Simulation summary

formula & case & theory & Si-Br distance at the transition state (a bond that the reaction forms) [Å] & Si-H distance at the transition state (a bond that the reaction forms) [Å] & scissile Br–H bond length in the transition structure [angstrom] & scissile Si–Si bond length in the transition-state geometry [angstrom] & lower limit for the imaginary reaction-coordinate frequency of the activated complex [1/cm] \\
\hline
Si(100)-(2×1) saturated with coadsorbed NH$_{2}$ and H (one of each per dimer, NH$_{2}$ in a same-side arrangement along the row) & etch step (*Si)2(*SiH)Si(NH2) + HBr(g) → (*Si)2SiBr(NH2) + *SiH2 (HBr breaking the Si-Si dimer bond), simulation box with 1.18 nm² in-plane area & r2SCAN+rVV10 & 3.41 & 1.77 & 1.90 & 2.85 & 585 \\